Simulation summary

LDA predicts that the ordered Mg0.5Zn0.5S0.5Se0.5(11-20) surface [P3m1, no. 156] (10.1 Å film) (remark: doubtful: it includes the strain energy of another functional's geometry) has a γ_surf of 0.45 J/m².
PBE gives the CuInSSe(11-20) surface [R3m, no. 160] (4.0 Å film) a γ_surf of 0.21 J/m².
PBE gives the (010) surface of SnGe2SeTe2 [Cm] (8.5 Å film) a γ_surf of 0.15 J/m².
r2SCAN gives the tetragonal rutile SnO2(100) surface (14.5 Å film) a γ_surf of 1.46 J/m².
TPSS predicts that the (110) surface of zinc-blende ZnSe [F-43m] (10.0 Å film) (remark: doubtful: it includes the strain energy of another functional's geometry) has a γ_surf of 0.31 J/m². Measurements on it find a surface energy of 0.6 J/m² ((110) face, fracture energy, fracture experiments).
EAM (force field) gives the CoAg(11-20) surface [P-6m2, no. 187] (6.6 Å film) a γ_surf of 1.29 J/m².
LAK gives the (10-10) surface of wurtzite AlP [P63mc] (13.4 Å film) (remark: doubtful: it includes the strain energy of another functional's geometry) a γ_surf of 0.98 J/m².
PBE+D3(BJ)+U predicts that the wurtzite ZnO(10-10) surface [P6_3mc, no. 186] (8.4 Å film) (remark: doubtful: it includes the strain energy of another functional's geometry) has a γ_surf of 1.22 J/m².
PBEsol predicts that the ordered MgSn0.5Si0.5N2(100) surface [I-4, no. 82] (11.8 Å film) has a γ_surf of 2.89 J/m².
PET-OMat-S (machine-learned potential) gives the Ni2Cu3(10-11) surface [R-3m, no. 166] (4.4 Å film) a γ_surf of 2.01 J/m².
PBE predicts that the BaTa2O6(100) surface [Pbam, no. 55] (12.2 Å film) (remark: doubtful: it includes the strain energy of another functional's geometry) has a γ_surf of 0.73 J/m².
r2SCAN gives the TaNbC(11-20) surface [P3m1, no. 156] (4.7 Å film) a γ_surf of 3.37 J/m².
PBEsol gives the ScCuS2(11-20) surface [P3m1, no. 156] (9.3 Å film) a γ_surf of 0.75 J/m².
Buckingham (force field) gives the TiO2-II(010) surface [Pbcn, no. 60] (5.6 Å film) a γ_surf of 1.83 J/m². In experiments on TiO2 (rutile, P42/mnm), the mean surface energy is 2.2 J/m² (anhydrous surface).
AM05 gives the (100) surface of θ-Al2O3 [C2/m] (22.9 Å film) (remark: doubtful: it includes the strain energy of another functional's geometry) a γ_surf of 0.63 J/m². In the lab, Al2O3 (phase not stated) shows a mean surface energy of 0.905 J/m² (polycrystal).
PBE predicts that the RhNiAs(100) surface [P4/nmm, no. 129] (7.1 Å film) (remark: doubtful: it includes the strain energy of another functional's geometry) has a γ_surf of 1.44 J/m².
PBE predicts that the TaCu(11-20) surface [P-6m2, no. 187] (7.0 Å film) has a γ_surf of 2.02 J/m².
r2SCAN+rVV10 predicts that the (110) surface of NbFeSb [F-43m] (8.4 Å film) (remark: doubtful) has a γ_surf of 2.36 J/m².
PBEsol gives the SrAg2As2(100) surface [P4/nmm, no. 129] (11.0 Å film) a γ_surf of 0.78 J/m².
PBE predicts that the zinc-blende InAs(110) surface [F-43m, no. 216] (13.1 Å film) has a γ_surf of 0.45 J/m². Measurements on the (110) surface of InAs (F-43m) find a surface energy of 0.43 J/m² (single crystal, (110) face, indentation).
r2SCAN+D3(BJ) predicts that the ordered Ga0.8Al0.2Sb(11-20) surface [R3m, no. 160] (8.8 Å film) (remark: doubtful: it includes the strain energy of another functional's geometry) has a γ_surf of 0.69 J/m².
PBEsol+D3(BJ) gives the ordered Mg0.25Zn0.75O(11-20) surface [P3m1, no. 156] (8.2 Å film) (remark: doubtful: it includes the strain energy of another functional's geometry) a γ_surf of 1.57 J/m².
PET-OMat-S (machine-learned potential) predicts that the ZnS(001) surface [P4_2/mnm, no. 136] (11.4 Å film) has a γ_surf of 0.44 J/m².
PBEsol gives the (100) surface of epsilon-Cu3Sn [Pmmn] (8.5 Å film) a γ_surf of 1.07 J/m².
LDA gives the cuprite-type Ag2O(111) surface [Pn-3m, no. 224] (5.4 Å film) a γ_surf of 0.76 J/m².
PBE gives the B82-Zr2Al(11-20) surface (7.3 Å film) (remark: doubtful: it includes the strain energy of another functional's geometry) a γ_surf of 1.79 J/m².
r2SCAN predicts that the (10-10) surface of wurtzite CdSe [P63mc] (11.4 Å film) (remark: doubtful: it includes the strain energy of another functional's geometry) has a γ_surf of 0.32 J/m².
PBE predicts that the InGaAlAs3(11-20) surface [P3m1, no. 156] (10.4 Å film) has a γ_surf of 0.52 J/m².
PET-OMat-S (machine-learned potential) gives the Au3In(100) surface [Pmmn, no. 59] (9.6 Å film) a γ_surf of 0.56 J/m².
r2SCAN gives the Fe2P-type Pt2Ge(10-10) surface (17.8 Å film) (remark: doubtful: it includes the strain energy of another functional's geometry) a γ_surf of 1.44 J/m².
revPBE+D3(BJ) gives the (10-10) surface of Cu2InGaO4 [P-3m1] (8.2 Å film) (remark: doubtful: it includes the strain energy of another functional's geometry) a γ_surf of 1.14 J/m².
PBE predicts that the KCrS2(11-20) surface [R-3m, no. 166] (7.2 Å film) has a γ_surf of 0.58 J/m².